formula	space group	theory	average volume per atom [Å3/atom]
AgTa3V2O13	C2	r2SCAN+rVV10	12.2